With LDA, we obtain for trigonal VWZn in P3m1, no. 156 an average DOS within approximately ±0.2 eV of the Fermi level of 0.796 states/eV per atom and an average Fermi velocity of 2.958 10⁵ m/s.
Calculations on C14H24Sn2 in C2/m with r2SCAN+D3(BJ) (remark: doubtful) yield a m$_{h}$* (harmonic average over directions) of 2.488 m_e.
With r2SCAN, we obtain for orthorhombic HfNi$_{2}$Ru$_{4}$Zn in Amm2, no. 38 (under biaxial strain of -2.25% in the (001) plane) a cell length a of 4.205 angstrom, a lattice parameter b of 5.330 angstrom, a unit-cell edge length c of 9.575 angstrom, a ρ of 11.85 g/cc, a mean NN distance of 2.527 angstrom and a shortest bond length from Hf to its first coordination sphere of 2.592 angstrom.
Calculations on tetragonal Rb$_{2}$SnBr$_{2}$I$_{2}$ in I4/mmm, no. 139 (at the lattice parameters of Rb$_{2}$GeBr$_{2}$I$_{2}$) with r2SCAN yield a bulk modulus of 25 GPa.
With PBEsol, we obtain for Zr2TiRh3 in Immm (+3% uniaxial strain along [001]) an average DOS within approximately ±0.2 eV of the Fermi level of 0.441 states/eV per atom, a strain energy per atom of 7.690 meV/atom and a uniaxial stress (tension positive) of 5.173 GPa.
Calculations on Mg2CdZnS4 in P3m1 with TASK yield a conduction-band effective mass of 0.32 m_e.
With r2SCAN, we obtain for tetragonal LuAuAg in I4mm, no. 107 a C$_{13}$ of 76.49 GPa, a C$_{33}$ of 192.6 GPa, a C$_{44}$ of 43.71 GPa, a Hill-averaged Poisson ratio of 0.319, a longitudinal wave speed c$_{L}$ in a polycrystal of 3.502 km s⁻¹ and a polycrystalline transverse sound velocity of 1.807 km s⁻¹.
Calculations on cubic YGaBr$_{6}$ in Fm$\bar{3}$m, no. 225 with LDA yield a bulk modulus of 38 GPa.
Calculations on a sheet of WMoO$_{6}$ (ε$_{biax}$ = +0.8% in plane) with LDA (remark: doubtful) yield an E$_{vac}$ − E$_{VBM}$ of 8.31 eV.
Calculations on trigonal ZrMo$_{2}$CrN$_{4}$ in P3m1, no. 156 with MACE-MPA-0 (machine-learned potential) yield a C$_{44}$ of 137.3 GPa, a Hill-averaged Poisson ratio of 0.301, a longitudinal wave speed c$_{L}$ in a polycrystal of 7.759 km s⁻¹, a polycrystalline transverse sound velocity of 4.139 km s⁻¹ and a Debye characteristic temperature from elastic data of 632.7 K.
With PET-OMAD-S (machine-learned potential), we obtain for GePb11 in P31m a Hill shear modulus of 9.95 GPa, a Young's modulus (Voigt–Reuss–Hill average) of 26.92 GPa, a C$_{11}$ of 44.15 GPa, a C$_{12}$ of 24.77 GPa, a C$_{13}$ of 20.70 GPa and a C$_{33}$ of 52.78 GPa.
With vdW-DF-C09, we obtain for tetragonal GaAl$_{4}$P$_{5}$ in I$\bar{4}$m2, no. 119 (at the lattice parameters of GaAl$_{4}$As$_{5}$) a m$_{h}$* (harmonic average over directions) of 0.279 m_e.